ordered Ge0.5Si0.5O2 (space group #7)
functional: SevenNet-l3i5 (machine-learned potential)
mean atomic volume: 15.8 Å3/atom

ordered In0.4Ga0.4Al0.2As (space group #44)
functional: PET-OMAD-S (machine-learned potential)
mean atomic volume: 24.9 Å3/atom